First-principles data

Q: What does r²SCAN give for a configurationally random alloy of Cu2Hg0.25Mn0.75GeS4 (Pmn2_1)?
A: The average nearest-neighbor distance d(Hg–S) is 2.55 Å and the average nearest-neighbor distance d(Mn–S) is 2.42 Å.

Task: estimate the PBE0 result for a substitutional C impurity at the Al site next to a substitutional C impurity at the Al site in α-alumina (remark: C_Al–C_Al(-4) may not be converged).
Answer: E(2−/4−) - E_VBM 6.42 eV

Q: What does CCSD(T) embedded in RPA+ give for Li hopping between interstitial positions in ordered ferroelectric Hf0.5Zr0.5O2 (+1 charge state) (remark: this method missed its lab check)?
A: The barrier height for migration in the [1 0 0] direction is 1.20 eV.

Task: estimate the r²SCAN+rVV10 result for a SrGa2Te4(011) slab (Cccm) (terminated by 2 Te, with SrGa2 beneath).
Answer: change in distance of the outermost Te atoms from the slab midplane on relaxation 0.11 Å

Q: What does r²SCAN give for Ge on Al's site next to Ti on Al's site in wurtzite AlN (P63mc)?
A: The lowest calculated energy vs. the NN pair (charge +2, separation 4.37 Å) is -0.20 eV.

Q: What does r²SCAN+U give for a (1-11) slab of angelellite (Fe4O3(AsO4)2) (O-terminated, with FeO beneath)?
A: The site-projected magnetic moment of the outermost Fe atoms is 3.65 Bohr magnetons.

Task: estimate the r²SCAN result for the (101) surface of Li2EuGeS4 (I-42m) (ending in half a plane of Eu over S, from the bulk band edges).
Answer: VBM depth below vacuum 2.78 eV

Q: What does r²SCAN+rVV10 give for a Ba4AuGa(001) slab (P4/mmm) (Ba-terminated, with Au beneath)?
A: The WF is 2.89 eV.